| compound | space group | system | theory | result |
|---|---|---|---|---|
| Co₃PtGeSi₃ | R3 | +1.5% biaxial strain parallel to (11-20), zero out-of-plane strain | PET-OMat-S (machine-learned potential) | energy relative to the unstrained cell 7.065 meV/atom; mean in-plane stress, positive in tension 5.796 GPa |
| Y3C2I | P-3m1 | - | GGA-PBE | formation energy -0.72 eV/atom |
| yttrium scandium indium nitride (YSc₄InN₆) | C2 | - | SevenNet-l3i5 (machine-learned potential) | bulk modulus 180 GPa |
| ordered KCl₀.₈I₀.₂ | R-3m | at 4 GPa | GGA-PBEsol | change in volume -14.66 % |